Calculated properties

r2SCAN + transition-state theory with a kT/h prefactor run on C adatom dangling bond above a second-layer C, backed by three Si, near the SiO2/4H-SiC interface on the polar faces, 0.5 Å into the amorphous SiO2 from interface 1, the Si face, (0001), of 4H-SiC against SiO2, total charge +1, reaction: among the atoms of C-H + H on an anion, a step that breaks C-H and C-H and forms C-C, Si-C and H-H (remark: one path at one site in one model; a more direct path may be much lower; more than one step, with one saddle converged; the same calculation in HSE06 missed its lab check) finished: log10 of the zero-point-corrected forward rate per second (at 125 °C) = -21.8, log10 of the zero-point-corrected forward rate per second (at 400 °C) = -7.4, log10 of the zero-point-corrected reverse rate per second (at 125 °C) = 0.8, log10 of the zero-point-corrected reverse rate per second (at 400 °C) = 6.0